{"compound": "indium vanadate-I", "system": "Zr_{V} (site 1 of 2), 1 in 4", "method": "DFT-HSE06", "substitution energy E_sub [eV]": 0.47}
{"compound": "Cu₂Ni₉Nb", "space_group": "No. 123", "method": "DFT-PBEsol", "DOS within ~0.4 eV of EF [states/eV per atom]": 1.163, "spin polarization near the Fermi level [%]": -35.52, "maximum atom-resolved spin moment [μB]": 0.566}
{"compound": "aluminum tetraoxycarbide", "space_group": "No. 36", "system": "(010) face, 8.6 Å film", "method": "optB88-vdW", "ionization potential (IP) [eV]": 5.69}
{"compound": "W2Mo2S2Te5Se", "space_group": "Cm", "method": "HSE06+D3", "theoretical band gap [eV]": 1.34}
{"compound": "Ge₂As₂Te₅", "space_group": "No. 164", "system": "Sb_{As}, 1 in 8", "method": "vdW-DF-C09", "theoretical maximum bandgap in the neighbourhood of the Fermi energy [eV]": 0.279, "theoretical energy gap between occupied and unoccupied states [eV]": 0.279}
{"compound": "PbCsI₂Cl", "space_group": "No. 31", "method": "TM", "remark": "doubtful: it includes the strain energy of another functional's geometry", "formation energy per atom [eV atom⁻¹]": -1.38}
{"compound": "V₂ScK₃O₈", "space_group": "No. 164", "method": "DFT-HSE06", "theoretical maximum bandgap in the neighbourhood of the Fermi energy [eV]": 4.820, "theoretical energy gap between occupied and unoccupied states [eV]": 4.820}
{"compound": "VScSb", "system": "(001) surface slab, about 13 Å thick (on the ordered crystal's own axes)", "method": "DFT-HSE06", "theoretical band gap [eV]": 0.00}